DFT results

compound, system, theory, remark, result
adsorption system BOC(CH3)(CHC(CH3)(O)) on ruthenium (0001), -, rev-vdW-DF2, "this method missed its lab check; some starts fell apart, so it may be short-lived", "E_form using BH3, H2O, CH4 and H2 gases as references 1.93 eV"
cyclo[C(CHC)CHCHCHCHCH](ads) on Mo(111), -, rev-vdW-DF2, this method missed its lab check, formation energy relative to CH4(g) and H2(g) 6.26 eV
fluorine incorporated in place of oxygen in an amorphous InGaZnO4 network quenched at 270 kelvin per picosecond, "at an O site with original Zn–O bonds of 1.87 and 1.98 Å and In–O bonds of 2.08 and 2.22 Å, E_F at the CBM, referenced to ½F2 and ½O2", DD-PBE0, a learned potential made the glass; not checked against measurements; one site in one model; includes a lasting rearrangement of the glass, E^f (q = -1) 0.46 eV